First-principles data

Compound	Method	Remark	Result
Cu grown pseudomorphically on Ag(100)	rev-vdW-DF2	the same calculation in r2SCAN+rVV10 missed its lab check on wetting	energy per atom to add monolayer 1 from the unstrained bulk metal (negative if it wets) 0.47 eV; energy per atom to add monolayer 2 from the unstrained bulk metal 0.04 eV; energy per atom to add monolayer 3 from the unstrained bulk metal 0.07 eV; change in surface energy from the first monolayer, against the bulk metal 0.90 J/m²; binding energy per atom of the first monolayer against free atoms (positive if bound) 3.13 eV; energy per atom to bury the first monolayer under the substrate's top layer -0.29 eV
Pd grown pseudomorphically on Zn(0001)	RPBE	the same calculation in r2SCAN+rVV10 missed its lab check on wetting; this method wrongly makes the bulk metal magnetic	energy per atom to add monolayer 1 from the unstrained bulk metal (negative if it wets) 0.00 eV; energy per atom to add monolayer 2 from the unstrained bulk metal 0.10 eV; energy per atom to add monolayer 3 from the unstrained bulk metal 0.10 eV; change in surface energy from the first monolayer, against the bulk metal 0.01 J/m²
Nb grown pseudomorphically on Al(111)	DFT (PBEsol)	the same calculation in r2SCAN+rVV10 missed its lab check on wetting	energy per atom to add monolayer 1 from the unstrained bulk metal (negative if it wets) 0.68 eV; energy per atom to add monolayer 2 from the unstrained bulk metal 0.09 eV; energy per atom to add monolayer 3 from the unstrained bulk metal 0.18 eV; change in surface energy from the first monolayer, against the bulk metal 1.56 J/m²; energy per atom to bury the first monolayer under the substrate's top layer -0.88 eV
tungsten film strained to the in-plane lattice constant of bare ZrN(100)	r2SCAN+rVV10	this method missed its lab check on wetting	energy per atom to add monolayer 1 from the unstrained bulk metal (negative if it wets) 2.82 eV; energy per atom to add monolayer 2 from the unstrained bulk metal -1.03 eV; energy per atom to add monolayer 3 from the unstrained bulk metal 0.52 eV; change in surface energy from the first monolayer, against the bulk metal 4.32 J/m²; binding energy per atom of the first monolayer against free atoms (positive if bound) 5.53 eV
aluminum film strained to the in-plane lattice constant of bare TiC(100)	DFT (PBEsol)	the same calculation in r2SCAN+rVV10 missed its lab check on wetting	energy per atom to add monolayer 1 from the unstrained bulk metal (negative if it wets) -0.32 eV; energy per atom to add monolayer 2 from the unstrained bulk metal -0.11 eV; energy per atom to add monolayer 3 from the unstrained bulk metal 0.27 eV; change in surface energy from the first monolayer, against the bulk metal -0.55 J/m²; binding energy per atom of the first monolayer against free atoms (positive if bound) 4.13 eV
pseudomorphic Ir on W(100)	rev-vdW-DF2	the same calculation in r2SCAN+rVV10 missed its lab check on wetting	energy per atom to add monolayer 1 from the unstrained bulk metal (negative if it wets) -0.97 eV; energy per atom to add monolayer 2 from the unstrained bulk metal 0.78 eV; energy per atom to add monolayer 3 from the unstrained bulk metal 0.52 eV; change in surface energy from the first monolayer, against the bulk metal -1.54 J/m²; binding energy per atom of the first monolayer against free atoms (positive if bound) 8.68 eV; energy per atom to bury the first monolayer under the substrate's top layer 1.30 eV
Pd grown pseudomorphically on Au(110)	r2SCAN+rVV10	this method missed its lab check on wetting; this method wrongly makes the bulk metal magnetic	energy per atom to add monolayer 1 from the unstrained bulk metal (negative if it wets) 0.15 eV; energy per atom to add monolayer 2 from the unstrained bulk metal 0.27 eV; energy per atom to add monolayer 3 from the unstrained bulk metal 0.02 eV; change in surface energy from the first monolayer, against the bulk metal 0.20 J/m²
V grown pseudomorphically on Ir(100)	r2SCAN+rVV10	this method missed its lab check on wetting	energy per atom to add monolayer 1 from the unstrained bulk metal (negative if it wets) -0.72 eV; energy per atom to add monolayer 2 from the unstrained bulk metal -0.03 eV; energy per atom to add monolayer 3 from the unstrained bulk metal 0.27 eV; change in surface energy from the first monolayer, against the bulk metal -1.58 J/m²; binding energy per atom of the first monolayer against free atoms (positive if bound) 5.63 eV; energy per atom to bury the first monolayer under the substrate's top layer -0.85 eV